First-principles data

An O atom (bonded to 3 In and 1 Zn; to 3 In and 2 Zn without the defect; 3.17 Å from the defect) at interstitial H (charge -1; as a hydroxyl; nearest metals Zn at 2.2 Å, Zn at 2.3 Å, In at 2.5 Å, In at 2.6 Å and In at 2.7 Å) in a-InGaZnO4 model prepared by cooling at 270 K/ps was studied in DFT (r2SCAN) (remark: such values missed their lab check; a learned potential made the glass; metals trap two of the electrons, and in HSE06 such forms are almost never as stable as charge +1; includes a lasting rearrangement of the glass), where its ¹⁷O QCC (C_Q) equals 1.90 MHz and its electric-field-gradient (EFG) asymmetry η equals 0.52.